Simulation summary

## film of Cu$_{15}$Si$_{4}$(110) on nickel monosilicide (011)
r²SCAN+rVV10 results
work of separation per unit area: 3.07 J m-2
shortest interatomic distance across the interface: 2.21 angstrom
work function difference (Cu$_{15}$Si$_{4}$ minus NiSi): -0.250 eV

## R-3m KHoS2(10-14) on P21/c As2Se3(010)
r²SCAN+rVV10 with HSE06 band edges results
remark: 4f levels left out
band offset VBM(KHoS$_{2}$) − VBM(As$_{2}$Se$_{3}$): -0.173 eV
band offset CBM(KHoS$_{2}$) − CBM(As$_{2}$Se$_{3}$): 1.04 eV

## 2L-ThNBr
r²SCAN+rVV10 results
remark: this method failed a lab check: normal stiffness
layer-breathing force constant per unit area (K$_{z}$): 41.2 GPa/nm

## film of ruthenium aluminide (110) on hafnium diboride (10$\bar{1}$1), lattice match 2
r²SCAN+rVV10 results
work of separation per unit area: 4.28 J m-2
shortest interatomic distance across the interface: 2.12 angstrom
work function difference (RuAl minus HfB$_{2}$): 0.495 eV

## Fd-3m Ge(111) on P63/mmc CaIn2P2(0001)
r²SCAN+rVV10 results
work of separation per unit area: 2.81 J m-2
shortest interatomic distance across the interface: 2.62 angstrom
interfacial dipole shift: 0.695 eV

## film of niobium(110) on gadolinium tantalate (010)
r²SCAN+rVV10 results
shortest interatomic distance across the interface: 2.15 angstrom
interfacial dipole shift: 0.421 eV

## film of iridium(110) on bismuth telluride (0001)
r²SCAN+rVV10 results
remark: this method failed a lab check: work of separation
work of separation per unit area: 2.30 J m-2

## copper gallium sulfide (110) with a gadolinium aluminate (001) overlayer, lattice match 2
r²SCAN+rVV10 with HSE06 band edges results
remark: 4f levels left out
band offset VBM(GdAlO$_{3}$) − VBM(CuGaS$_{2}$): -2.47 eV
band offset CBM(GdAlO$_{3}$) − CBM(CuGaS$_{2}$): 2.18 eV